- F* on Co(0001): rev-vdW-DF2 shortest bond from adsorbate F to surface Co 2.06 Å